Computed values

Formula	System	Functional	Remark	Result
reaction RhCp(CO)2* → RhCp(CO)* + CO* on Rh(211) precovered with 7.9 O per nm²	lateral cell area: 1.78 nm²	harmonic transition-state theory on optB88-vdW//rev-vdW-DF2	the same calculation in rev-vdW-DF2 missed its lab check on clean surfaces' barriers; the barrier may be too high, as the path starts above the reactants' lowest state; the layer rearranges into a higher form than its reference, and a lower one may exist; may be too fast, as any rise to the separated fragments isn't counted	decadic logarithm of the reactive sticking coefficient at 300 °C in the absence of blocking by the layer 0.0
inward migration of H at Si-terminated C49-TiSi2(021)	axes a < c < b, the most weakly bound atom of an adsorbed layer of 9.8 H atoms/nm² (8 per cell), with the others left on the surface, from its most stable site up to 2.37 Å deep to that 2.37 to 4.73 Å deep	BEEF-vdW on rescaled rev-vdW-DF2 geometries	not checked against measurements; the real surface would probably be partly covered by its own adatoms; metastable, as a structure with another adatom moved lies lower; a lower minimum on the outer side makes the barrier from there higher; the saddle leads to a state with another adatom moved; not the effective barrier, as the route passes a lower minimum that would trap the atom	E_TS − E_IS without zero-point energy 0.15 eV